We ran r2SCAN on W at an interstitial site in Al$_{7}$ScN$_{8}$ in Cm (ordered alloy) (remark: the spin is unsure; a lower state may be missing) and found that its local moment on the W atom (charge +5, in its PAW sphere) is 0.62 μB, its local moment on the W atom (charge +4, in its PAW sphere) is 1.39 μB, its local moment on the W atom (charge +3, in its PAW sphere) is 2.15 μB and its local moment on the W atom (charge +1, in its PAW sphere) is 0.66 μB.